With DFT-r2SCAN, we obtain for an O atom (bonded to 1 In, 1 Ga and 2 Zn; to 1 In and 2 Ga without the defect; 2.90 Å from the defect) at interstitial H (charge -1; as a hydroxyl; nearest metals Zn at 2.4 Å, Ga at 2.5 Å, In at 2.5 Å, In at 2.8 Å and Ga at 3.2 Å) in low-density amorphous InGaZnO4 (5.53 g/cm³) (remark: not checked against measurements; a learned potential made the glass; metals trap two of the electrons, and in HSE06 such forms are almost never as stable as charge +1; includes a lasting rearrangement of the glass; without the cell's charged background, about 0.2 eV higher per unit of positive charge; with the core hole its sign may differ) an initial-state chemical shift of the O 1s binding energy from its mean in the defect-free film of -0.29 eV and an initial-state O 1s core-level binding energy shift relative to the same atom in the defect-free structure of -0.29 eV.

With DFT-r2SCAN, we obtain for an O atom (bonded to 1 Ga and 3 Zn; 3.51 Å from the defect) at interstitial H (charge -1; as a hydroxyl; nearest metals Zn at 2.4 Å, Zn at 2.4 Å, Zn at 2.6 Å, Ga at 2.7 Å and Ga at 2.8 Å) in amorphous phase of In-Ga-Zn-O with 1:3:6 cation stoichiometry (remark: not checked against measurements; a learned potential made the glass; metals trap two of the electrons, and in HSE06 such forms are almost never as stable as charge +1; includes a lasting rearrangement of the glass; without the cell's charged background, about 0.2 eV higher per unit of positive charge; with the core hole its sign may differ) an initial-state chemical shift of the O 1s binding energy from its mean in the defect-free film of -0.36 eV and an initial-state O 1s core-level binding energy shift relative to the same atom in the defect-free structure of -0.41 eV.

Calculations on an O atom (bonded to 3 Ga and 1 Zn; 2.67 Å from the defect) at interstitial H (charge +1; as a hydroxyl; nearest metals Ga at 2.5 Å, In at 2.6 Å, Zn at 2.7 Å, Ga at 2.9 Å and Ga at 3.3 Å) in amorphous phase of In-Ga-Zn-O with 1:3:2 cation stoichiometry with DFT-r2SCAN (remark: not checked against measurements; a learned potential made the glass; without the cell's charged background, about 0.2 eV higher per unit of positive charge; with the core hole its sign may differ) yield an initial-state chemical shift of the O 1s binding energy from its mean in the defect-free film of 0.53 eV and an initial-state O 1s core-level binding energy shift relative to the same atom in the defect-free structure of -0.02 eV.

Calculations on an O atom (bonded to 4 Zn; 3.52 Å from the defect) at an O vacancy holding one H (charge -1; as H on metal; the missing O was bonded to 4 Zn; nearest metals Zn at 1.1 Å, Zn at 1.6 Å, Zn at 2.2 Å, Zn at 3.2 Å and Zn at 3.3 Å) in amorphous phase of In-Ga-Zn-O with 1:1:4 cation stoichiometry with DFT-r2SCAN (remark: not checked against measurements; a learned potential made the glass; metals trap two of the electrons, and in HSE06 such forms are almost never as stable as charge +1; includes a lasting rearrangement of the glass; without the cell's charged background, about 0.2 eV higher per unit of positive charge; with the core hole its sign may differ) yield an initial-state chemical shift of the O 1s binding energy from its mean in the defect-free film of -0.22 eV and an initial-state O 1s core-level binding energy shift relative to the same atom in the defect-free structure of -0.14 eV.

Calculations on an O atom (bonded to 2 In and 2 Zn; 3.44 Å from the defect) at interstitial H (charge +1; as a hydroxyl; nearest metals Ga at 2.3 Å, Zn at 2.5 Å, In at 2.5 Å, Ga at 2.6 Å and Zn at 2.9 Å) in amorphous phase of In-Ga-Zn-O with 2:1:2 cation stoichiometry with DFT-r2SCAN (remark: not checked against measurements; a learned potential made the glass; without the cell's charged background, about 0.2 eV higher per unit of positive charge; with the core hole its sign may differ) yield an initial-state chemical shift of the O 1s binding energy from its mean in the defect-free film of 0.43 eV and an initial-state O 1s core-level binding energy shift relative to the same atom in the defect-free structure of 0.25 eV.

Calculations on an O atom (bonded to 1 In and 3 Zn; 2.70 Å from the defect) at interstitial H (charge -1; as a hydroxyl; nearest metals Zn at 2.4 Å, Zn at 2.5 Å, Zn at 2.6 Å, Zn at 2.6 Å and Zn at 2.7 Å) in a-InZnO (In:Zn = 1:3) with DFT-r2SCAN (remark: not checked against measurements; a learned potential made the glass; it may ionize in a larger cell; metals trap two of the electrons, and in HSE06 such forms are almost never as stable as charge +1; without the cell's charged background, about 0.2 eV higher per unit of positive charge; with the core hole its sign may differ) yield an initial-state chemical shift of the O 1s binding energy from its mean in the defect-free film of 0.23 eV and an initial-state O 1s core-level binding energy shift relative to the same atom in the defect-free structure of -0.35 eV.

Calculations on an O atom (bonded to 3 In and 1 Zn; 3.40 Å from the defect) at interstitial H (charge +1; as a hydroxyl; nearest metals In at 2.5 Å, In at 2.7 Å, Zn at 2.8 Å, In at 2.9 Å and In at 3.0 Å) in amorphous In-Ga-Zn oxide (In:Ga:Zn = 5:1:3) with DFT-r2SCAN (remark: not checked against measurements; a learned potential made the glass; without the cell's charged background, about 0.2 eV higher per unit of positive charge; with the core hole its sign may differ) yield an initial-state chemical shift of the O 1s binding energy from its mean in the defect-free film of 0.23 eV and an initial-state O 1s core-level binding energy shift relative to the same atom in the defect-free structure of 0.16 eV.

Calculations on an O atom (bonded to 3 In; 2.84 Å from the defect) at interstitial H (charge -1; as H on metal; nearest metals In at 1.9 Å, In at 2.0 Å, Ga at 3.2 Å, Ga at 3.3 Å and In at 3.3 Å) in amorphous phase of In-Ga-Zn-O with 2:1:1 cation stoichiometry with DFT-r2SCAN (remark: not checked against measurements; a learned potential made the glass; usually not the lowest form at this charge; without the cell's charged background, about 0.2 eV higher per unit of positive charge; with the core hole its sign may differ) yield an initial-state chemical shift of the O 1s binding energy from its mean in the defect-free film of -0.56 eV and an initial-state O 1s core-level binding energy shift relative to the same atom in the defect-free structure of -0.07 eV.

Calculations on an O atom (bonded to 1 In, 1 Ga and 1 Zn; 2.92 Å from the defect) at an O vacancy holding one H (charge +1; as H on metal; the missing O was bonded to 1 In and 3 Zn; nearest metals Zn at 2.0 Å, In at 2.1 Å, Zn at 2.4 Å, Zn at 2.5 Å and Zn at 3.4 Å) in amorphous phase of In-Ga-Zn-O with 3:1:2 cation stoichiometry with DFT-r2SCAN (remark: not checked against measurements; a learned potential made the glass; without the cell's charged background, about 0.2 eV higher per unit of positive charge; with the core hole its sign may differ) yield an initial-state chemical shift of the O 1s binding energy from its mean in the defect-free film of -0.25 eV and an initial-state O 1s core-level binding energy shift relative to the same atom in the defect-free structure of 0.18 eV.

With DFT-r2SCAN, we obtain for an O atom (neighbours Ga at 1.88 Å (which has 4 O), Zn at 1.98 Å (4 O), Zn at 2.01 Å (5 O); 2.98 Å from the defect) at an O vacancy holding one H (charge +1; as H on metal; the missing O was bonded to 2 Ga and 1 Zn; nearest metals Ga at 1.7 Å, Zn at 1.8 Å, Ga at 3.0 Å, Zn at 3.5 Å and Zn at 3.5 Å) in a-GaZnO (Ga:Zn = 1:5) (remark: not checked against measurements; a learned potential made the glass; includes a lasting rearrangement of the glass; without the cell's charged background, about 0.2 eV higher per unit of positive charge; with the core hole its sign may differ) an initial-state chemical shift of the O 1s binding energy from its mean in the defect-free film of -0.37 eV and an initial-state O 1s core-level binding energy shift relative to the same atom in the defect-free structure of -0.60 eV.

With DFT-r2SCAN, we obtain for an O atom (bonded to 1 In and 2 Ga; 2.43 Å from the defect) at interstitial H (charge -1; as H on metal; nearest metals Zn at 1.5 Å, Ga at 2.1 Å, In at 3.3 Å, Zn at 3.4 Å and Ga at 3.5 Å) in amorphous phase of In-Ga-Zn-O with 1:2:1 cation stoichiometry (remark: not checked against measurements; a learned potential made the glass; usually not the lowest form at this charge; includes a lasting rearrangement of the glass; without the cell's charged background, about 0.2 eV higher per unit of positive charge; with the core hole its sign may differ) an initial-state chemical shift of the O 1s binding energy from its mean in the defect-free film of -0.03 eV and an initial-state O 1s core-level binding energy shift relative to the same atom in the defect-free structure of -0.05 eV.

Calculations on an O atom (bonded to 3 Ga; 2.90 Å from the defect) at an O vacancy holding one H (charge -1; as H on metal; the missing O was bonded to 3 Ga; nearest metals Ga at 1.6 Å, Ga at 1.9 Å, Ga at 2.4 Å, Ga at 3.2 Å and Ga at 3.5 Å) in Ga2O3 in the amorphous state with DFT-r2SCAN (remark: not checked against measurements; a learned potential made the glass; metals trap two of the electrons, and in HSE06 such forms are almost never as stable as charge +1; without the cell's charged background, about 0.2 eV higher per unit of positive charge; with the core hole its sign may differ) yield an initial-state chemical shift of the O 1s binding energy from its mean in the defect-free film of 0.15 eV and an initial-state O 1s core-level binding energy shift relative to the same atom in the defect-free structure of 0.17 eV.

With DFT-r2SCAN, we obtain for an O atom (bonded to 3 Ga; 3.17 Å from the defect) at an O vacancy (charge 0; the missing O was bonded to 3 Ga; nearest metals Ga at 1.5 Å, Ga at 1.6 Å, Ga at 2.2 Å, Ga at 3.4 Å and Ga at 3.7 Å) in a-GaZnO (Ga:Zn = 5:1) (remark: not checked against measurements; a learned potential made the glass; with the core hole its sign may differ) an initial-state chemical shift of the O 1s binding energy from its mean in the defect-free film of 0.43 eV and an initial-state O 1s core-level binding energy shift relative to the same atom in the defect-free structure of -0.06 eV.

With DFT-r2SCAN, we obtain for an O atom (bonded to 2 In and 1 Ga; 3.45 Å from the defect) at an O vacancy holding one H (charge +1; as H on metal; the missing O was bonded to 3 In and 1 Ga; nearest metals In at 2.1 Å, Ga at 2.1 Å, In at 2.4 Å, In at 2.6 Å and In at 3.3 Å) in a-InGaO (In:Ga = 2:1) (remark: not checked against measurements; a learned potential made the glass; without the cell's charged background, about 0.2 eV higher per unit of positive charge; with the core hole its sign may differ) an initial-state chemical shift of the O 1s binding energy from its mean in the defect-free film of -0.26 eV and an initial-state O 1s core-level binding energy shift relative to the same atom in the defect-free structure of -0.14 eV.

Calculations on an O atom (bonded to 4 Zn; 3.45 Å from the defect) at interstitial H (charge -1; as H on metal; nearest metals Zn at 1.7 Å, Zn at 1.8 Å, In at 2.1 Å, Zn at 3.1 Å and Zn at 3.7 Å) in a-InZnO (In:Zn = 1:2) with DFT-r2SCAN (remark: not checked against measurements; a learned potential made the glass; usually not the lowest form at this charge; without the cell's charged background, about 0.2 eV higher per unit of positive charge; with the core hole its sign may differ) yield an initial-state chemical shift of the O 1s binding energy from its mean in the defect-free film of -0.03 eV and an initial-state O 1s core-level binding energy shift relative to the same atom in the defect-free structure of -0.20 eV.

Calculations on an O atom (bonded to 4 In; 2.60 Å from the defect) at interstitial H (charge -1; as H on metal; nearest metals In at 1.8 Å, In at 1.8 Å, In at 3.2 Å, In at 3.3 Å and In at 3.5 Å) in amorphous phase of In-Ga-Zn-O with 10:1:1 cation stoichiometry with DFT-r2SCAN (remark: not checked against measurements; a learned potential made the glass; usually not the lowest form at this charge; includes a lasting rearrangement of the glass; without the cell's charged background, about 0.2 eV higher per unit of positive charge; with the core hole its sign may differ) yield an initial-state chemical shift of the O 1s binding energy from its mean in the defect-free film of -0.09 eV and an initial-state O 1s core-level binding energy shift relative to the same atom in the defect-free structure of -0.24 eV.

Calculations on an O atom (bonded to 2 In and 1 Ga; 3.07 Å from the defect) at an O vacancy holding two H (charge +2; as one H on metal and a hydroxyl; the missing O was bonded to 2 In and 2 Zn; nearest metals In at 2.0 Å, Zn at 2.2 Å, In at 2.4 Å, Zn at 2.7 Å and Zn at 3.1 Å) in amorphous phase of In-Ga-Zn-O with 3:1:1 cation stoichiometry with DFT-r2SCAN (remark: not checked against measurements; a learned potential made the glass; without the cell's charged background, about 0.2 eV higher per unit of positive charge; with the core hole its sign may differ) yield an initial-state chemical shift of the O 1s binding energy from its mean in the defect-free film of 0.31 eV and an initial-state O 1s core-level binding energy shift relative to the same atom in the defect-free structure of 0.02 eV.

Calculations on an O atom (bonded to 1 In and 2 Ga; to 1 In and 3 Ga without the defect; 2.20 Å from the defect) at an O vacancy holding two H (charge +2; as one H on metal and a hydroxyl; the missing O was bonded to 1 In and 2 Ga; nearest metals In at 2.0 Å, Ga at 2.2 Å, Ga at 2.2 Å, Ga at 3.2 Å and In at 3.3 Å) in a-InGaO (In:Ga = 1:1) with DFT-r2SCAN (remark: not checked against measurements; a learned potential made the glass; the structure isn't a minimum in HSE06; without the cell's charged background, about 0.2 eV higher per unit of positive charge; with the core hole its sign may differ) yield an initial-state chemical shift of the O 1s binding energy from its mean in the defect-free film of 0.40 eV and an initial-state O 1s core-level binding energy shift relative to the same atom in the defect-free structure of 0.31 eV.

With DFT-r2SCAN, we obtain for an O atom (bonded to 2 In and 1 Ga; 3.33 Å from the defect) at an O vacancy (charge 0; the missing O was bonded to 2 In and 2 Ga; nearest metals Ga at 1.8 Å, In at 1.9 Å, Ga at 2.2 Å, In at 2.7 Å and Ga at 3.3 Å) in a-InGaO (In:Ga = 3:1) (remark: not checked against measurements; a learned potential made the glass; it may ionize in a larger cell; with the core hole its sign may differ) an initial-state chemical shift of the O 1s binding energy from its mean in the defect-free film of -0.36 eV and an initial-state O 1s core-level binding energy shift relative to the same atom in the defect-free structure of -0.19 eV.

Calculations on an O atom (bonded to 2 In and 1 Ga; 2.90 Å from the defect) at an O vacancy (charge +2; the missing O was bonded to 3 In and 1 Ga; nearest metals In at 2.2 Å, In at 2.4 Å, Ga at 2.6 Å, In at 2.8 Å and In at 3.8 Å) in amorphous phase of In-Ga-Zn-O with 4:1:1 cation stoichiometry with DFT-r2SCAN (remark: not checked against measurements; a learned potential made the glass; without the cell's charged background, about 0.2 eV higher per unit of positive charge; with the core hole its sign may differ) yield an initial-state chemical shift of the O 1s binding energy from its mean in the defect-free film of -0.12 eV and an initial-state O 1s core-level binding energy shift relative to the same atom in the defect-free structure of -0.07 eV.

With DFT-r2SCAN, we obtain for an O atom (bonded to 2 In and 1 Ga; 2.63 Å from the defect) at interstitial H (charge -1; as H on metal; nearest metals Zn at 1.6 Å, In at 1.9 Å, In at 3.0 Å, Zn at 3.3 Å and Zn at 3.3 Å) in amorphous phase of In-Ga-Zn-O with 2:2:1 cation stoichiometry (remark: not checked against measurements; a learned potential made the glass; usually not the lowest form at this charge; includes a lasting rearrangement of the glass; without the cell's charged background, about 0.2 eV higher per unit of positive charge; with the core hole its sign may differ) an initial-state chemical shift of the O 1s binding energy from its mean in the defect-free film of -0.54 eV and an initial-state O 1s core-level binding energy shift relative to the same atom in the defect-free structure of 0.29 eV.

With DFT-r2SCAN, we obtain for an O atom (bonded to 4 Ga; to 2 Ga without the defect; 3.82 Å from the defect) at an O vacancy holding two H (charge 0; as two H on metals; the missing O was bonded to 3 Ga; nearest metals Ga at 1.6 Å, Ga at 2.2 Å, Ga at 3.1 Å, Zn at 3.2 Å and Ga at 3.3 Å) in a-GaZnO (Ga:Zn = 2:1) (remark: not checked against measurements; a learned potential made the glass; with the core hole its sign may differ) an initial-state chemical shift of the O 1s binding energy from its mean in the defect-free film of -0.14 eV and an initial-state O 1s core-level binding energy shift relative to the same atom in the defect-free structure of -0.31 eV.

With DFT-r2SCAN, we obtain for an O atom (bonded to 2 In and 1 Ga; 3.20 Å from the defect) at interstitial H (charge -1; as H on metal; nearest metals Ga at 1.8 Å, In at 2.0 Å, Ga at 2.8 Å, Ga at 3.0 Å and Ga at 3.2 Å) in amorphous phase of In-Ga-Zn-O with 2:3:1 cation stoichiometry (remark: not checked against measurements; a learned potential made the glass; usually not the lowest form at this charge; without the cell's charged background, about 0.2 eV higher per unit of positive charge; with the core hole its sign may differ) an initial-state chemical shift of the O 1s binding energy from its mean in the defect-free film of -0.38 eV and an initial-state O 1s core-level binding energy shift relative to the same atom in the defect-free structure of 0.04 eV.

With DFT-r2SCAN, we obtain for an O atom (bonded to 3 In and 1 Zn; to 2 In and 1 Zn without the defect; 2.87 Å from the defect) at an O vacancy (charge +2; the missing O was bonded to 3 In and 1 Zn; nearest metals Zn at 1.9 Å, In at 2.1 Å, In at 2.4 Å, In at 2.9 Å and In at 3.3 Å) in a-InZnO (In:Zn = 2:1) (remark: not checked against measurements; a learned potential made the glass; includes a lasting rearrangement of the glass; without the cell's charged background, about 0.2 eV higher per unit of positive charge; with the core hole its sign may differ) an initial-state chemical shift of the O 1s binding energy from its mean in the defect-free film of 0.37 eV and an initial-state O 1s core-level binding energy shift relative to the same atom in the defect-free structure of 0.30 eV.